Relaxed structures from a DFT study of interstitial H at the Al core of the 30° Shockley partial in AlSb (F-43m)

They can include metastable forms and reference structures, such as a clean host or a free molecule. Learned potentials proposed many of the starting structures, and made any amorphous part.

The defect in the perfect supercell (Al288HSb288, charge +1), relaxed in r2SCAN:
577
Lattice="22.7057 -21.4071 0 22.7057 21.4071 0 0 0 17.4789" pbc="T T T"
Sb 25.232 -15.163 -0.002
Al 27.753 -14.271 0.001
Sb 27.751 -11.594 0.002
Al 22.705 -10.703 0
Al 30.273 -10.701 0.005
Sb 22.702 -8.027 0
Sb 30.273 -8.025 0.005
Al 17.656 -7.135 0
Al 25.225 -7.135 0.003
Al 32.797 -7.133 0.01
Sb 17.653 -4.458 0
Sb 25.226 -4.459 0.001
Sb 32.796 -4.456 0.003
Sb 40.371 -4.457 0.017
Al 5.046 -3.573 0.001
Al 12.612 -3.569 -0.002
Al 20.174 -3.565 0.003
Al 27.75 -3.57 0.004
Sb 12.615 -0.89 -0.001
Sb 20.179 -0.888 0
Al 7.573 -0.002 -0.002
Al 15.136 0.004 0
Al 22.702 0.002 0
Sb 7.573 2.675 -0.001
Sb 15.137 2.682 0.001
Al 10.094 3.569 0.001
Al 17.659 3.575 0.004
Sb 10.093 6.246 0.003
Sb 17.658 6.254 0.008
Al 12.614 7.141 0.004
Al 20.182 7.141 0.004
Sb 12.614 9.818 0.007
Sb 20.181 9.818 0.008
Al 15.138 10.703 0.018
Al 22.705 10.705 0.004
Sb 15.141 13.376 0.028
Sb 22.705 13.381 0.006
Al 17.66 14.274 0.014
Al 25.228 14.269 0.002
Sb 25.229 16.945 0.004
Al 20.187 17.84 0.01
Al 35.321 -3.571 0.054
Al 21.45 -17.838 2.18
Sb 21.448 -15.161 2.181
Sb 29.016 -15.162 2.185
Al 16.401 -14.272 2.178
Al 23.97 -14.27 2.183
Sb 16.399 -11.595 2.18
Sb 23.968 -11.594 2.184
Sb 31.536 -11.591 2.189
Al 11.352 -10.706 2.178
Al 18.921 -10.703 2.182
Al 26.489 -10.702 2.187
Al 34.057 -10.695 2.192
Sb 11.352 -8.029 2.181
Sb 18.919 -8.026 2.183
Sb 26.488 -8.025 2.187
Sb 34.058 -8.019 2.196
Al 13.873 -7.136 2.182
Al 21.441 -7.134 2.185
Al 29.011 -7.133 2.19
Al 36.582 -7.125 2.211
Sb 6.311 -4.467 2.183
Sb 13.873 -4.458 2.183
Sb 21.438 -4.457 2.184
Sb 29.012 -4.457 2.189
Sb 36.577 -4.449 2.245
Al 8.831 -3.572 2.184
Al 16.393 -3.565 2.185
Al 23.961 -3.567 2.184
Al 31.537 -3.568 2.19
Al 39.101 -3.569 2.204
Sb 1.275 -0.893 2.179
Sb 8.834 -0.894 2.183
Sb 16.396 -0.887 2.184
Sb 23.964 -0.89 2.182
Sb 31.537 -0.89 2.172
Sb 39.113 -0.89 2.175
Al 3.795 -0.001 2.182
Al 11.354 0 2.185
Al 18.918 0.005 2.185
Al 26.488 -0.001 2.179
Al 34.062 -0.001 2.151
Al 41.634 0.002 2.179
Sb 3.791 2.676 2.182
Sb 11.355 2.679 2.186
Sb 18.921 2.682 2.186
Sb 26.489 2.676 2.178
Sb 34.06 2.678 2.166
Sb 41.634 2.678 2.178
Al 6.311 3.569 2.184
Al 13.876 3.573 2.187
Al 21.445 3.572 2.185
Al 29.012 3.564 2.173
Al 36.584 3.566 2.172
Sb 21.445 6.248 2.187
Sb 29.013 6.242 2.175
Sb 36.584 6.244 2.175
Sb 13.876 6.251 2.189
Al 8.831 7.139 2.187
Al 16.397 7.146 2.196
Al 23.969 7.135 2.184
Al 31.532 7.138 2.167
Sb 16.395 9.825 2.207
Sb 23.968 9.811 2.186
Sb 31.535 9.814 2.175
Al 18.92 10.711 2.196
Al 26.491 10.7 2.183
Sb 18.919 13.387 2.2
Sb 26.491 13.376 2.184
Al 21.443 14.274 2.193
Al 29.015 14.261 2.183
Sb 21.44 16.949 2.198
Al 23.965 17.838 2.19
Sb 35.332 -0.9 4.314
Al 32.791 3.588 4.341
Sb 22.715 -18.729 4.364
Al 25.236 -17.837 4.367
Sb 17.664 -15.16 4.363
Sb 25.233 -15.161 4.367
Al 20.187 -14.269 4.366
Al 27.755 -14.269 4.37
Sb 12.615 -11.593 4.363
Sb 20.183 -11.593 4.367
Sb 27.752 -11.592 4.371
Al 15.137 -10.702 4.364
Al 22.706 -10.702 4.369
Al 30.274 -10.698 4.374
Sb 15.136 -8.025 4.366
Sb 22.703 -8.025 4.37
Sb 30.273 -8.022 4.375
Al 10.091 -7.142 4.368
Al 17.657 -7.133 4.368
Al 25.225 -7.134 4.372
Al 32.794 -7.125 4.382
Sb 10.091 -4.463 4.369
Sb 17.656 -4.456 4.368
Sb 25.22 -4.458 4.369
Sb 32.809 -4.448 4.37
Sb 40.344 -4.446 4.401
Al 5.049 -3.572 4.369
Al 12.612 -3.569 4.37
Al 20.178 -3.565 4.369
Al 27.741 -3.567 4.369
Sb 5.053 -0.895 4.367
Sb 12.615 -0.89 4.37
Sb 20.179 -0.888 4.368
Sb 27.749 -0.889 4.363
Sb 42.912 -0.89 4.354
Al 0.018 0.002 4.362
Al 7.573 -0.001 4.369
Al 15.136 0.003 4.371
Al 22.702 0.002 4.367
Al 30.273 0.002 4.357
Al 37.85 0.005 4.36
Sb 7.573 2.677 4.368
Sb 15.138 2.682 4.371
Sb 22.706 2.679 4.369
Sb 30.274 2.68 4.357
Sb 37.85 2.682 4.356
Al 10.094 3.571 4.37
Al 17.661 3.572 4.373
Al 25.23 3.566 4.367
Al 40.373 3.57 4.363
Sb 10.094 6.25 4.372
Sb 25.23 6.243 4.368
Sb 17.661 6.25 4.376
Sb 32.795 6.26 4.351
Al 12.615 7.144 4.375
Al 20.184 7.14 4.374
Al 27.753 7.131 4.364
Al 35.322 7.136 4.359
Sb 12.614 9.823 4.378
Sb 20.184 9.817 4.377
Sb 27.752 9.808 4.367
Al 15.13 10.731 4.392
Al 22.707 10.705 4.373
Al 30.277 10.691 4.369
Sb 15.122 13.414 4.41
Sb 22.707 13.38 4.375
Sb 30.276 13.371 4.369
Al 17.65 14.285 4.384
Al 25.23 14.269 4.371
Sb 25.232 16.946 4.37
Al 20.168 17.841 4.384
Al 35.35 -3.584 4.478
Al 34.041 0.062 6.434
Al 21.454 -17.835 6.549
Al 16.402 -14.268 6.547
Sb 16.399 -11.591 6.549
Al 31.521 -3.563 6.537
Sb 31.539 -0.882 6.538
Sb 39.152 -0.897 6.516
Al 26.482 -0.003 6.548
Al 41.659 0.004 6.536
Sb 34.049 2.728 6.527
Sb 41.64 2.682 6.546
Al 29.017 3.563 6.55
Al 36.588 3.571 6.54
Sb 29.014 6.24 6.548
Sb 36.585 6.25 6.544
Sb 21.451 -15.159 6.55
Sb 29.017 -15.16 6.554
Al 23.972 -14.269 6.552
Sb 23.968 -11.592 6.554
Sb 31.538 -11.586 6.559
Al 18.922 -10.701 6.551
Al 26.49 -10.701 6.556
Al 34.059 -10.688 6.562
Sb 11.352 -8.033 6.553
Sb 18.918 -8.025 6.552
Sb 26.487 -8.025 6.557
Sb 34.07 -8.009 6.561
Al 13.873 -7.14 6.553
Al 21.44 -7.134 6.554
Al 29.009 -7.132 6.558
Al 36.568 -7.03 6.588
Sb 6.309 -4.464 6.554
Sb 13.874 -4.46 6.554
Sb 21.436 -4.458 6.553
Sb 28.999 -4.454 6.553
Al 8.83 -3.571 6.554
Al 16.395 -3.567 6.554
Al 23.958 -3.568 6.554
Al 39.013 -3.582 6.58
Sb 1.271 -0.891 6.551
Sb 8.834 -0.893 6.553
Sb 16.398 -0.889 6.554
Sb 23.96 -0.891 6.551
Al 3.792 -0.001 6.552
Al 11.354 0.001 6.555
Al 18.92 0.003 6.555
Sb 3.791 2.677 6.551
Sb 11.355 2.68 6.555
Sb 18.922 2.68 6.556
Sb 26.492 2.674 6.551
Al 6.312 3.569 6.553
Al 13.877 3.573 6.557
Al 21.445 3.57 6.555
Sb 21.445 6.247 6.557
Sb 13.877 6.253 6.559
Al 8.832 7.142 6.557
Al 16.399 7.144 6.56
Al 23.969 7.135 6.554
Al 31.543 7.111 6.558
Sb 16.398 9.823 6.565
Sb 23.968 9.812 6.556
Sb 31.539 9.795 6.554
Al 18.922 10.713 6.562
Al 26.491 10.7 6.554
Al 34.058 10.694 6.551
Sb 18.919 13.389 6.564
Sb 26.491 13.377 6.555
Al 21.443 14.274 6.559
Al 29.013 14.265 6.554
Sb 21.448 16.951 6.557
Al 23.97 17.84 6.554
Sb 36.462 -4.355 6.781
Sb 35.445 -0.716 8.524
Sb 22.713 -18.729 8.734
Al 25.235 -17.839 8.737
Sb 25.232 -15.162 8.737
Sb 17.673 -15.143 8.732
Al 20.194 -14.262 8.736
Al 27.754 -14.271 8.739
Sb 12.614 -11.606 8.735
Sb 20.185 -11.587 8.737
Sb 27.75 -11.595 8.741
Al 15.135 -10.711 8.737
Al 22.707 -10.7 8.739
Al 30.271 -10.7 8.743
Sb 15.134 -8.031 8.737
Sb 22.7 -8.025 8.739
Sb 30.269 -8.023 8.745
Al 10.09 -7.143 8.738
Al 17.656 -7.138 8.739
Al 25.223 -7.136 8.741
Al 32.794 -7.133 8.741
Sb 10.091 -4.463 8.738
Sb 17.655 -4.46 8.739
Sb 25.216 -4.46 8.739
Sb 32.722 -4.459 8.738
Sb 40.365 -4.447 8.732
Al 5.047 -3.571 8.739
Al 12.613 -3.57 8.739
Al 20.177 -3.568 8.74
Al 27.738 -3.574 8.745
Sb 5.051 -0.893 8.737
Sb 12.615 -0.891 8.739
Sb 20.18 -0.89 8.739
Sb 27.741 -0.896 8.729
Sb 42.901 -0.887 8.732
Al 0.01 0.002 8.736
Al 7.572 -0.001 8.739
Al 15.137 0.002 8.74
Al 22.703 0 8.739
Al 30.259 0.005 8.718
Al 37.957 0.065 8.693
Sb 7.573 2.678 8.739
Sb 15.138 2.681 8.741
Sb 22.705 2.677 8.739
Sb 30.287 2.679 8.728
Sb 37.869 2.73 8.733
Al 10.094 3.571 8.74
Al 17.66 3.573 8.742
Al 25.229 3.565 8.737
Al 40.39 3.593 8.732
Sb 25.229 6.242 8.738
Sb 32.806 6.204 8.74
Sb 10.094 6.25 8.741
Sb 17.66 6.251 8.743
Al 12.614 7.144 8.744
Al 20.184 7.14 8.742
Al 27.753 7.129 8.736
Al 35.318 7.118 8.738
Sb 12.614 9.825 8.745
Sb 20.183 9.817 8.745
Sb 27.751 9.807 8.737
Al 15.135 10.72 8.748
Al 22.706 10.705 8.742
Al 30.275 10.692 8.736
Sb 15.131 13.4 8.739
Sb 22.705 13.382 8.743
Sb 30.275 13.372 8.738
Al 25.228 14.27 8.74
Sb 25.23 16.947 8.739
Al 20.182 17.843 8.74
Al 32.84 3.505 8.796
Al 17.655 14.284 8.751
Al 35.051 -3.263 9.211
H 34.224 -2.449 10.631
Al 34.113 -0.666 10.824
Al 21.453 -17.839 10.921
Sb 21.448 -15.162 10.921
Sb 29.016 -15.161 10.925
Al 16.387 -14.292 10.919
Al 23.969 -14.275 10.924
Sb 16.392 -11.608 10.92
Sb 23.962 -11.6 10.924
Sb 31.537 -11.588 10.928
Al 18.915 -10.711 10.923
Al 26.483 -10.713 10.927
Al 34.058 -10.691 10.93
Sb 11.351 -8.034 10.921
Sb 18.914 -8.032 10.924
Sb 26.473 -8.04 10.927
Sb 34.057 -8.01 10.931
Al 28.992 -7.155 10.932
Al 13.873 -7.141 10.923
Al 21.437 -7.139 10.926
Al 36.584 -7.13 10.933
Sb 6.308 -4.464 10.923
Sb 13.873 -4.462 10.923
Sb 21.435 -4.461 10.925
Sb 28.956 -4.488 10.943
Al 8.829 -3.572 10.923
Al 16.395 -3.568 10.924
Al 23.958 -3.57 10.927
Al 31.461 -3.595 10.928
Al 39.128 -3.561 10.931
Sb 1.269 -0.891 10.921
Sb 8.833 -0.893 10.923
Sb 16.397 -0.89 10.924
Sb 23.963 -0.893 10.923
Sb 31.468 -0.92 10.903
Sb 39.118 -0.881 10.911
Al 3.79 -0.001 10.923
Al 11.354 0 10.924
Al 18.919 0.002 10.925
Al 26.487 -0.005 10.92
Al 41.639 0.005 10.918
Sb 34.068 2.414 10.902
Sb 3.79 2.677 10.922
Sb 11.355 2.679 10.924
Sb 18.921 2.68 10.925
Sb 26.49 2.672 10.92
Sb 41.637 2.682 10.917
Al 36.506 3.507 10.913
Al 6.311 3.569 10.924
Al 13.876 3.572 10.926
Al 21.444 3.57 10.925
Al 29.017 3.554 10.915
Sb 21.444 6.246 10.926
Sb 29.015 6.234 10.918
Sb 36.573 6.205 10.915
Sb 13.877 6.252 10.927
Al 8.831 7.14 10.927
Al 16.398 7.144 10.928
Al 23.967 7.135 10.924
Al 31.543 7.114 10.915
Sb 16.397 9.823 10.931
Sb 23.966 9.812 10.926
Sb 31.537 9.797 10.918
Al 18.921 10.71 10.931
Al 26.489 10.7 10.923
Al 34.057 10.692 10.92
Sb 18.921 13.387 10.931
Sb 26.489 13.377 10.924
Al 21.444 14.275 10.929
Al 29.012 14.264 10.923
Sb 21.444 16.952 10.926
Al 23.968 17.839 10.925
Sb 36.622 -4.456 10.998
Al 32.842 3.5 13.023
Sb 22.713 -18.73 13.106
Al 25.234 -17.84 13.108
Sb 17.662 -15.164 13.103
Sb 25.232 -15.163 13.108
Al 20.184 -14.273 13.105
Al 27.754 -14.271 13.111
Sb 12.614 -11.609 13.102
Sb 20.18 -11.597 13.107
Sb 27.752 -11.595 13.111
Al 15.134 -10.712 13.105
Al 22.702 -10.706 13.11
Al 30.274 -10.702 13.115
Sb 15.134 -8.032 13.107
Sb 22.697 -8.03 13.111
Sb 30.273 -8.025 13.114
Al 10.089 -7.143 13.107
Al 17.655 -7.138 13.109
Al 25.219 -7.14 13.114
Al 32.794 -7.121 13.119
Sb 10.09 -4.464 13.107
Sb 17.654 -4.46 13.109
Sb 25.206 -4.463 13.118
Sb 40.375 -4.451 13.123
Sb 32.806 -4.443 13.097
Al 5.046 -3.571 13.108
Al 12.612 -3.57 13.108
Al 20.176 -3.567 13.111
Al 27.724 -3.574 13.125
Sb 5.051 -0.894 13.107
Sb 12.615 -0.891 13.108
Sb 20.179 -0.89 13.109
Sb 27.746 -0.897 13.106
Sb 35.373 -0.918 13.148
Sb 42.898 -0.888 13.104
Al 0.008 0.001 13.106
Al 7.572 -0.001 13.108
Al 15.136 0.002 13.109
Al 22.702 0 13.109
Al 30.268 0 13.106
Al 37.869 0.008 13.107
Sb 7.573 2.676 13.108
Sb 15.137 2.681 13.11
Sb 22.704 2.677 13.109
Sb 30.289 2.675 13.096
Sb 37.844 2.682 13.088
Al 10.093 3.57 13.11
Al 17.659 3.573 13.111
Al 25.228 3.565 13.105
Al 40.366 3.567 13.101
Sb 10.093 6.248 13.111
Sb 25.228 6.242 13.107
Sb 32.807 6.198 13.084
Sb 17.659 6.251 13.113
Al 12.614 7.142 13.113
Al 20.182 7.14 13.112
Al 27.752 7.128 13.102
Al 35.318 7.115 13.095
Sb 12.614 9.821 13.114
Sb 20.181 9.816 13.114
Sb 27.75 9.806 13.106
Al 15.138 10.711 13.12
Al 22.704 10.705 13.111
Al 30.274 10.691 13.103
Sb 15.136 13.388 13.123
Sb 22.705 13.382 13.112
Sb 30.274 13.371 13.106
Al 17.66 14.278 13.118
Al 25.227 14.27 13.11
Sb 25.229 16.947 13.109
Al 20.191 17.842 13.118
Al 35.355 -3.593 13.187
Al 21.447 -17.84 15.29
Sb 21.446 -15.163 15.29
Sb 29.015 -15.163 15.295
Al 16.398 -14.276 15.288
Al 23.968 -14.272 15.293
Sb 16.397 -11.598 15.29
Sb 23.966 -11.596 15.293
Sb 31.535 -11.594 15.299
Al 18.919 -10.705 15.293
Al 26.488 -10.704 15.296
Al 34.056 -10.7 15.301
Sb 11.352 -8.035 15.289
Sb 18.916 -8.028 15.294
Sb 26.486 -8.028 15.296
Sb 34.057 -8.023 15.301
Al 36.586 -7.151 15.323
Al 13.873 -7.14 15.292
Al 21.438 -7.136 15.296
Al 29.009 -7.136 15.299
Sb 6.307 -4.464 15.292
Sb 13.873 -4.461 15.292
Sb 21.432 -4.46 15.298
Sb 29.011 -4.459 15.297
Al 8.828 -3.572 15.293
Al 16.394 -3.567 15.294
Al 23.953 -3.568 15.302
Al 31.54 -3.577 15.288
Al 39.107 -3.571 15.312
Sb 1.269 -0.892 15.291
Sb 8.834 -0.894 15.291
Sb 16.396 -0.889 15.294
Sb 23.961 -0.892 15.294
Sb 31.539 -0.897 15.281
Sb 39.121 -0.893 15.291
Al 3.79 -0.002 15.293
Al 11.354 0 15.293
Al 18.919 0.004 15.295
Al 26.484 -0.003 15.29
Al 34.058 0.002 15.281
Al 41.64 -0.001 15.293
Sb 3.79 2.675 15.293
Sb 11.355 2.679 15.294
Sb 18.919 2.682 15.296
Sb 26.492 2.673 15.287
Sb 34.058 2.678 15.267
Sb 41.631 2.676 15.286
Al 6.311 3.567 15.294
Al 13.876 3.573 15.295
Al 21.443 3.571 15.294
Al 29.018 3.56 15.28
Al 36.584 3.556 15.28
Sb 21.442 6.248 15.296
Sb 29.015 6.237 15.284
Sb 36.583 6.237 15.283
Sb 13.876 6.251 15.297
Al 8.831 7.137 15.297
Al 16.398 7.142 15.3
Al 23.966 7.136 15.292
Al 31.544 7.107 15.27
Sb 16.398 9.819 15.305
Sb 23.965 9.812 15.295
Sb 31.539 9.792 15.281
Al 18.921 10.709 15.302
Al 26.488 10.7 15.291
Al 34.058 10.692 15.287
Sb 18.921 13.385 15.303
Sb 26.489 13.377 15.293
Al 21.444 14.273 15.3
Al 29.011 14.265 15.291
Sb 21.45 16.949 15.302
Al 23.971 17.839 15.297
Sb 36.594 -4.483 15.368
Sb 22.711 -18.73 17.474
Al 25.233 -17.839 17.477
Sb 17.662 -15.163 17.472
Al 20.184 -14.271 17.475
Sb 12.615 -11.599 17.472
Sb 20.182 -11.595 17.476
Al 15.136 -10.706 17.475
Sb 15.134 -8.028 17.477
Al 10.09 -7.142 17.475
Sb 10.091 -4.463 17.476
Sb 5.053 -0.896 17.475
Sb 27.75 -0.893 17.472
Sb 35.327 -0.894 17.456
Sb 42.901 -0.891 17.476
Al 0.01 0.001 17.477
Al 30.274 -0.005 17.467
Al 37.849 -0.002 17.47
Sb 22.705 2.679 17.477
Sb 30.277 2.673 17.466
Sb 37.847 2.676 17.468
Al 25.229 3.567 17.473
Al 32.8 3.562 17.458
Al 40.369 3.566 17.472
Sb 25.229 6.243 17.475
Sb 32.799 6.24 17.465
Al 27.752 7.131 17.47
Al 35.322 7.13 17.468
Sb 27.752 9.808 17.473
Al 30.275 10.693 17.466
Sb 30.275 13.372 17.472
